First-principles data

Calculations on a (110) slab of type-II clathrate germanium (2 Ge termination above 3 Ge, from the bulk band edges) with hybrid DFT (HSE06) yield an ionization potential of 5.47 eV. When Ge (phase not stated) is measured, the ionisation energy is 4.8 eV (photothreshold).